Computed values

When a (112̄0) slab of ordered Ba₂Si₀.₅Ge₀.₅ (space group R3̄m) (13.9 Å thin film) is calculated with DFT (LDA) (remark: doubtful: it includes the strain energy of another functional's geometry), the surface formation energy is 0.51 J/m².
When a (112̄0) slab of TiAlN₂ (space group R3̄m) (7.2 Å thin film) is calculated with MACE-MPA-0 (machine-learned potential), the surface formation energy is 2.29 J/m².